{"formula": "BiSb3SeTe5", "sg": "Cm, #8", "case": "2D form, thickness 1 layer", "xc": "PBEsol+D3(BJ)", "computed smallest direct gap [eV]": 0.986}
{"formula": "CuPt-ordered AlGaAs2", "sg": "R3m", "case": "(11-20) surface, 8.1 Å film", "xc": "WC", "computed smallest direct gap [eV]": 1.464}